Crystal, Case, Method, Remark, "net GPC (W, 100 °C) [atoms/nm²]"
thermal atomic layer deposition of W on W(110) using W((CH₃)₃CN)2(N(CH₃)₂)2 followed by N₂H₄, "doses: 10 Pa for 2 s then 100 Pa for 10 s, with 5 s purges", a mean-field microkinetic model on RPBE//rev-vdW-DF2 (worse than guessing on published processes), "this model missed its lab check; the model has no sink for the precursor's carbon, so any that stays limits growth; saturation is unsure, as dense layers rebuild the surface; no growth of W, with solid WC favoured; that may be false, as this functional puts deposition too far uphill", 0.00